Calculated properties

When cluster of 4 Mn atoms on Pt(111) (lowest total energy among the structures sampled, no cluster-surface reaction) is calculated with RPBE (remark: the same calculation in r2SCAN+rVV10 missed its lab check), the E_b/n relative to isolated adatoms (positive = attractive) is -0.08 eV, the energy to remove one atom from the cluster as an isolated adatom is -0.14 eV, the per-atom atomisation energy of the adsorbed cluster into gas-phase atoms, leaving the clean slab is 3.45 eV and the reaction energy for dissociation into adsorbed fragments of 2 and 2 atoms is -0.03 eV.
When Nb_3 on clean NiSi(010) (space group Pnma, b shortest) (lowest-energy isomer located, incl. any surface reaction) is calculated with RPBE (remark: the same calculation in r2SCAN+rVV10 missed its lab check; may include a change of the surface itself; it reacts with the surface, and a lower structure may well be missing; the thin slab distorts; the surface is metastable, as it has a lower form), the E_b/n relative to isolated adatoms (positive = attractive) is 0.47 eV, the formation energy per atom relative to the bulk metal is -0.23 eV and the per-atom atomisation energy of the adsorbed cluster into gas-phase atoms, leaving the clean slab is 6.62 eV.
When a supported 2-atom Mn cluster on hydroxylated m-HfO2(-111) bearing 2.3 terminal and 2.3 bridging OH groups per square nanometre (lowest total energy among the structures sampled, no cluster-surface reaction) is calculated with DFT (PBEsol) (remark: the same calculation in r2SCAN+rVV10 missed its lab check; may include a change of the surface itself; a cluster changed between flat and heaped in this method; its magnetic state differs between methods), the E_b/n relative to isolated adatoms (positive = attractive) is 0.56 eV, the energy to remove one atom from the cluster as an isolated adatom is 1.12 eV and the per-atom atomisation energy of the adsorbed cluster into gas-phase atoms, leaving the clean slab is 1.92 eV.
We ran RPBE on a supported In_3 cluster on bare RuAl(110) (lowest total energy among the structures sampled, no cluster-surface reaction) (remark: the same calculation in r2SCAN+rVV10 missed its lab check) and found that its E_b/n relative to isolated adatoms (positive = attractive) is -0.01 eV, its energy to remove one atom from the cluster as an isolated adatom is -0.02 eV and its per-atom atomisation energy of the adsorbed cluster into gas-phase atoms, leaving the clean slab is 2.70 eV.